{"compound": "monoclinic Al3Ag(001) surface", "space_group": "C2/m, monoclinic", "system": "d_slab = 5.0 Å", "method": "vdW-DF-cx", "electron work function [eV]": 4.12}